DFT results

| Crystal | Symmetry | System | Functional | Remark | Result | expt. |
|---|---|---|---|---|---|---|
| low-temperature covellite (copper(II) sulfide) | - | - | rev-vdW-DF2 | - | density 4.70 g/cm³; energy above competing phases -28 meV/atom; states at Fermi level 0.30 per eV per atom | CuS (covellite, P63/mmc): density = 4.682 g/cm³ (X-ray) |
| AlTi4C3 | P6_3/mmc, No. 194 | - | r²SCAN | - | spin polarisation of the current, negative for the minority spin 0.00 %; lowest plasma frequency of any direction 1.74 eV; highest plasma frequency of any direction 3.49 eV; resistivity times mean free path 23.8 10⁻¹⁶ Ω m²; resistivity times mean free path, along the best axis 18.0 10⁻¹⁶ Ω m²; resistivity times mean free path, along the worst axis 65.8 10⁻¹⁶ Ω m² | - |
| hexagonal yttrium indium oxide | P6_3cm, No. 185 | - | r2SCAN+rVV10 | - | bulk modulus 162 GPa | - |
| titanite (calcium titanium silicate) | C2/c, No. 15 | - | r2SCAN+rVV10 | - | energy of formation -3.38 eV per atom | CaTiSiO5 (P21/c): formation enthalpy = -2602.2 kJ/mol (298 K) |
| Ga5NiLu3 | P-62m, No. 189 | - | r²SCAN | - | net moment 0.00 μB per atom | - |
| SnZr2Y | I4/mmm, No. 139 | - | r²SCAN | - | density 6.66 g/cm³; cohesive energy 5.02 eV/atom; states at Fermi level 1.036 per eV per atom | - |
| CuAu-ordered In0.5Al0.5As | P-4m2, No. 115 | - | HSE06+D3 | - | volume 24.5 Å³ per atom | - |
| GaY2 | Pnma, No. 62 | (0 1 2)-oriented surface | r2SCAN+rVV10 | - | surface energy 1.30 J/m² | - |
| InPdCa | P-62m, No. 189 | - | r²SCAN | - | energy of formation -0.75 eV per atom | - |
| Cr5Sr5O14 | R-3m, No. 166 | - | r2SCAN+U | - | net moment 0.00 μB per atom | - |
| CoU | I2_13, No. 199 | - | r²SCAN | - | density 16.09 g/cm³; energy above competing phases -66 meV/atom; cohesive energy 5.22 eV/atom; states at Fermi level 0.84 per eV per atom | density = 15.37 g/cm³ (body-centered cubic) |
| CuBiTe2 | Pnma, No. 62 | - | strained cells' stresses (r2SCAN+rVV10) | - | longitudinal modulus, as AMSET was given it 67 GPa | - |
| UCa2SrN4 | Fmm2, No. 42 | - | r²SCAN | - | net moment 0.00 μB per atom | - |
| Nd3MnBi5 | P63/mcm | - | PBEsol | 4f moments left out | net moment 0.39 μB per atom | - |
| La4GeTe3 | Pm-3m, No. 221 | - | r2SCAN+rVV10, from the optical spectrum | - | plasma energy of the free electrons 3.47 eV | - |
| Sr3Zr2O7 | I4/mmm | - | r2SCANh | - | computed least direct gap 4.86 eV; computed band gap with spin-orbit coupling 4.64 eV; density 5.19 g/cm³; energy above competing phases 36 meV/atom | - |
| Zn6Cu16Si7 | Fm-3m, No. 225 | - | r²SCAN | - | density 7.17 g/cm³; energy above competing phases 83 meV/atom; cohesive energy 3.58 eV/atom; states at Fermi level 0.16 per eV per atom | - |
| Al2CuSe4 | I-42m, No. 121 | - | isotropic Eliashberg theory in r2SCAN | - | superconducting temperature by isotropic Eliashberg theory in r2SCAN, with any correction for spin-orbit coupling 0.0 K | - |
| kesterite ZnAg2GeS4 | I-4, No. 82 | - | HSE06 | - | computed band gap 2.17 eV | ZnAg2GeS4 (tetragonal, I-42m): band gap = 2.5 eV |
| InBa2O3Cl | P4/nmm, No. 129 | temperature: 600, bands: hse06, carriers: holes, doping: 19 | r2SCAN's bands fitted to HSE06's (with spin-orbit coupling) | - | band gap of the bands used, in HSE06 with spin-orbit coupling 3.40 eV | - |
| PbGe4O9 | C2 | - | r²SCAN | - | density 5.97 g/cm³; energy above competing phases 19 meV/atom; cohesive energy 4.87 eV/atom | PbGe4O9 (otjisumeite): density = 5.77 g/cm³ (single crystal, calculated from X-ray cell) |
| GaNb3N | Cmcm, No. 63 | temperature: 300, mass of: N, mass: 70.0 | Boltzmann equation in r2SCAN, with N's mass set to 70 | without scattering by electrons; metallic, and in good metals electrons carry most of the heat; the lattice part leaves out scattering by electrons, so may be too high | mean lattice thermal conductivity at 300 K by the Boltzmann equation in r2SCAN, with one element's mass changed 13.07 W/(m K); lattice thermal conductivity in its best direction at 300 K by the Boltzmann equation in r2SCAN, with one element's mass changed 15.88 W/(m K); lattice thermal conductivity in its worst direction at 300 K by the Boltzmann equation in r2SCAN, with one element's mass changed 9.73 W/(m K); ratio of the best direction's lattice thermal conductivity to the worst's at 300 K by the Boltzmann equation in r2SCAN, with one element's mass changed 1.63; mean lattice thermal conductivity with one isotope of each element at 300 K by the Boltzmann equation in r2SCAN, with one element's mass changed 13.14 W/(m K); lattice thermal conductivity along a at 300 K by the Boltzmann equation in r2SCAN, with one element's mass changed 15.88 W/(m K) | - |
| SnBe2SiP4 | I-4, No. 82 | - | r²SCAN | - | computed band gap 1.17 eV | - |
| Ca2SrSi6 | C2/m, No. 12 | - | r²SCAN | - | bulk modulus 64 GPa | - |
| B1 yttrium nitride | - | - | r2SCAN, averaged at 300 K, over all directions | - | mean hole mass 0.51 mₑ | - |
| Zn2SrO3 | Immm, No. 71 | - | HSE06 | - | complexity factor of the holes in HSE06 5.1; hole mass in HSE06, in the lightest direction 0.45 mₑ; hole mass in HSE06, in the heaviest direction 5.51 mₑ; least vertical distance from the holes' band to the next, near its edge, in HSE06 0.63 eV; assured complexity factor of the holes in HSE06 5.1; assured density-of-states mass of the holes in HSE06 3.27 mₑ | - |
| ZnMg4Ca | Pmma, No. 51 | (0 1 2)-oriented surface | r²SCAN | - | surface energy 0.79 J/m² | - |
| CaMg2As2 | P-3m1 | - | MPB, on r2SCAN with the gap of HSE06 | - | least pitch of two waveguides at 1310 nm 1121 nm | - |
| 1T-NiLi2O2 | - | - | the spin-polarised Bethe-Salpeter equation (on G0W0's levels from HSE06) | - | energy of the lowest d-d exciton by the Bethe-Salpeter equation 0.94 eV | - |
| Cd2HgS3 | Cmc2_1, No. 36 | temperature: 300 | Boltzmann equation in r2SCAN+rVV10 | - | mean lattice thermal conductivity at 300 K by the Boltzmann equation in r2SCAN 1.24 W/(m K); lattice thermal conductivity in its worst direction at 300 K by the Boltzmann equation in r2SCAN 1.14 W/(m K); ratio of the best direction's lattice thermal conductivity to the worst's at 300 K by the Boltzmann equation in r2SCAN 1.26; mean width of the phonons, as a share of their frequency, at 300 K by the Boltzmann equation in r2SCAN 2.90 %; share of the lattice thermal conductivity that is tunnelling between modes at 300 K by the Boltzmann equation in r2SCAN 10.00 % | - |
| Ca2Zn7Ga | Amm2 | (010) surface | r²SCAN | - | work function 3.97 eV | - |
| strontium disulfide (SrS2) | I4/mcm, No. 140 | - | DD-r2SCANH with spin-orbit coupling | - | excess of the least direct gap over the band gap by DD-r2SCANH 0.71 eV | - |